Calculated properties

At the DFT-HSE06 level, KTlZrF₆ (P3̄1c) shows a calculated VBM–CBM gap of 6.0 eV.
At the DFT-r2SCAN level, Pd₁₂CuIn₃ (P4/mmm) shows a calculated VBM–CBM gap of 0.0 eV.
According to r²SCAN+rVV10, alpha-NH₄B₅O₆(OH)₄·2H₂O has a calculated VBM–CBM gap of 6.2 eV.
At the r²SCAN+U level, SrYMn₂O₆ (Pmn2₁) shows a calculated VBM–CBM gap of 0.0 eV.
At the DFT-HSE06 level, Ca₂Ta₂O₇ (C2/m) shows a calculated VBM–CBM gap of 6.3 eV.
According to r²SCAN+rVV10, C₁₆H₁₉NO₃S (P1) has a calculated VBM–CBM gap of 2.7 eV.
According to DFT-r2SCAN, AlB₁₂C₂ (Cm) has a calculated VBM–CBM gap of 0.3 eV.
At the DFT-HSE06 level, RaCmCl₅ (C2/c) shows a calculated VBM–CBM gap of 5.4 eV.
According to DFT-HSE06, Cs2La2TeS3 (P3m1) has a calculated VBM–CBM gap of 2.1 eV.
According to DFT-HSE06, C₂H₈B₂F₆LiNO (Cmcm) has a calculated VBM–CBM gap of 9.0 eV.
According to DFT-r2SCAN, Mg6Pd10Ag (P-31m) has a calculated VBM–CBM gap of 0.0 eV.
According to DFT-HSE06, spinel AgInCr₄S₈ has a calculated VBM–CBM gap of 1.3 eV.
At the DFT-r2SCAN level, CrPd₁₂Al₃ (P4/mmm) shows a calculated VBM–CBM gap of 0.0 eV.
At the r²SCAN+rVV10 level, NaPaS₃ (R3̄) shows a calculated VBM–CBM gap of 2.3 eV.
According to DFT-r2SCAN, YGaSi (I4₁md) has a calculated VBM–CBM gap of 0.0 eV.
At the DFT-HSE06 level, C₂H₇N₇O (P2₁/c) shows a calculated VBM–CBM gap of 5.5 eV.